DFT results

α-quartz silicon(IV) oxide, aluminum-on-silicon substitution (Al_Si), ground-state structure at each charge state q
functional: HSEsol
remark: not checked against measurements
relaxation volume in charge state 0: 8.3 Å³

gas-phase DEA pathway from InH2(NH3) to H plus an InH(NH3)⁻ ion consisting of weakly bound subunits
functional: B2GP-PLYP-D3(BJ)//ωB97X-D3(BJ)
remark: not checked against measurements
minimum energy thermochemically required for the reaction at 0 K: 1.49 eV

InGaZnO4 (space group R3m) doped with 3.1×10²¹ cm⁻³ Sb on 25% of the Zn sites, crystal with separate Ga and Zn layers, neutral dopants in a periodic supercell, undoped r2SCAN lattice parameters, Cs site symmetry, without SOC
functional: HSE06 on r2SCAN geometries
remark: not checked against measurements
band-unfolding weight on the Fermi surface: 65 %
Sb-projected weight of the band at EF: 12 %
wavefunction weight of the undoped band on the replaced atom at kF: 2.0 %

gas-phase reaction between BCl3 and SiH3 yielding BCl2 and SiH3Cl by abstraction
functional: transition-state theory with Eckart tunneling on PW6B95-D3(BJ)//ωB97X-D3(BJ)
log10 k at 100 °C (high-pressure limit, k in cm³ molecule⁻¹ s⁻¹): -19.0
log10 k at 200 °C (high-pressure limit, k in cm³ molecule⁻¹ s⁻¹): -17.7
log10 k at 300 °C (high-pressure limit, k in cm³ molecule⁻¹ s⁻¹): -16.9
log10 k at 400 °C (high-pressure limit, k in cm³ molecule⁻¹ s⁻¹): -16.3

bcc-Mo Σ11[1-10](332) STGB with P impurities, interstitial site, solute coverage 4.3 atoms/nm²
functional: PBEsol + Landauer transport
remark: the same calculation in r2SCAN missed its lab check on pure metals' clean boundaries; the solute changed the boundary's structure; may not be converged
excess specific resistance relative to the clean boundary: 0.297 fΩ m²
resistance-area product: 1.18 fΩ m²
mean electron reflection probability: 59.6 %
area-normalized Landauer conductance: 0.5038 ×10¹⁵ S/m²

splitting of chemisorbed CH2NH into adsorbed CHNH and a hydrogen adatom on Si-terminated WSi2(112) with the tetragonal structure
functional: harmonic transition-state theory on r2SCAN+rVV10//rev-vdW-DF2
remark: the same calculation in rev-vdW-DF2 missed its lab check on barriers
log₁₀ of the forward rate constant kf (s⁻¹) at 200 °C: 0.9
log₁₀ of the forward rate constant kf (s⁻¹) at 300 °C: 3.0
log₁₀ of the forward rate constant kf (s⁻¹) at 400 °C: 4.5
common logarithm of the rate constant of the back reaction in s⁻¹ per site, at 300 °C and unit coverages: 3.9
common logarithm of the reaction probability per molecule striking the surface from the gas at 300 °C: 0.0

amorphous In-Ga-Zn-O (In:Ga:Zn = 1:2:1), random atom, defect-free
functional: r2SCAN ΔSCF
remark: not checked against measurements; a learned potential made the glass
average Ga 2p binding energy shift of 8 sites with respect to the Ga average in the defect-free film: 0.09 eV
lowest of 8 site-resolved gallium 2p binding-energy shifts, with the gallium mean in the defect-free film taken as zero: -0.07 eV
Ga 2p core-level binding energy shift relative to the Ga average in the defect-free film (maximum over 8 sites): 0.34 eV
Ga 2p binding energy shift scatter (1σ, 8 sites): 0.16 eV
average In 3d binding energy shift of 8 sites with respect to the In average in the defect-free film: 0.05 eV
lowest of 8 site-resolved indium 3d binding-energy shifts, with the indium mean in the defect-free film taken as zero: -0.56 eV

HfZrO4 (hafnium zirconate) (#2), erbium-on-hafnium substitution (Er_Hf), ordered alloy
functional: HSE06 hybrid DFT
closest erbium–oxygen distance, charge state +1: 2.17 Å
Δr(Er) from the lattice site, q = +1: 0.17 Å
closest erbium–oxygen distance, charge state -1: 2.17 Å
Δr(Er) from the lattice site, q = -1: 0.03 Å